According to DFT-PBE, HfTaTi2O8 (space group Cmm2) has a highest spin moment of any atom of 0.473 μB. At the MACE-MPA-0 (machine-learned potential) level, a neutral missing platinum atom in PtNiCuAl3 (space group P4mm) (24-atom supercell, elemental reference states) shows an energy of formation of 1.64 eV. According to DFT-r2SCAN, a neutral oxygen interstitial in NbW3S2Se6 (space group P1) (24-atom supercell, elemental reference states) (remark: doubtful: it includes the strain energy of another functional's geometry) has an energy of formation of 0.03 eV. Experimentally, SnS (Pnma) has a formation enthalpy of -100 kJ/mol, or -0.518 eV/atom (298 K). According to DFT (LDA), α-SnS (space group Pnma) (remark: doubtful: it includes the strain energy of another functional's geometry) has a formation energy of -0.55 eV per atom.